crystal, symmetry, method, net spin moment [Bohr magnetons per atom]
Rb3ScNp2O9, "P-3m1, #164", DFT-r2SCAN, 0.0
LaW9O28, "P6mm, #183", r²SCAN+U, 0.0
Na2Ni3O5, "P-1, #2", r²SCAN+U, 0.0
Ni2Pt6Ga, C2/m, DFT-r2SCAN, 0.3
monoclinic ytterbium oxyhydroxide, -, DFT-r2SCAN, 0.0
LaNpO2Cl2, P4mm, r²SCAN+U, 0.7
Cs2CoCrSe4, Fddd, r²SCAN+rVV10, 0.0
Co3Sb4O6F6, "R3, #146", r²SCAN+U, 0.0
SrY3, "P-6m2, #187", DFT-r2SCAN, 0.0
RbK2HgF6, P21/c, DFT-r2SCAN, 0.0
Cr2Se9, "C2/c, #15", r²SCAN+rVV10, 0.0
MnPt3Ge, "P-1, #2", DFT-r2SCAN, 0.0
CuZnTi(PO4)3, "R3c, #161", DFT-r2SCAN, 0.0
eta-W3Fe3C, -, DFT-r2SCAN, 1.1
HfCo2Ir, "P4/mmm, #123", DFT-r2SCAN, 0.0
La3Cr2N6, "I4/mmm, #139", DFT-r2SCAN, 0.0